DFT results

Q: What does B1WC give for stannite Ag2CdSnSe4 (+4.5% biaxial strain in the (110) plane)?
A: The strain-induced change in total energy is 27.43 meV per atom and the mean in-plane stress σ∥ (positive = tensile) is 3.422 GPa.

Q: What does MACE-MPA-0 (machine-learned potential) give for Ca1 Mg3 O4 (Cmmm, no. 65)?
A: The volume per atom is 11 Å3/atom.

Task: estimate the DFT (PBEsol) result for barium hexafluoroiridate(IV) (R-3m, no. 166) (-0.75% biaxial strain in the (11-20) plane).
Answer: computed VBM–CBM gap 0.0 eV

Q: What does PET-OMat-S (machine-learned potential) give for InAl5 (Pmmm) (remark: doubtful: it relaxed to a cell whose proportions differ from the given one's by over 8%)?
A: The volume per atom is 19 Å3/atom.

Q: What does SevenNet-0 (machine-learned potential) give for V7Cr (P-4m2)?
A: The volume per atom is 13 Å3/atom.

Q: What does DFT (PBEsol) give for GaAl4As3Sb2 (R3m)?
A: The electron effective mass is 0.09 m_0.

Task: estimate the DFT (r2SCAN) result for Cd1 Mg2 Se1 Te2 (C222, no. 21).
Answer: volume per atom 28 Å3/atom

Task: estimate the DFT (r2SCAN) result for Al2C3N6 (R-3c).
Answer: volume per atom 11 Å3/atom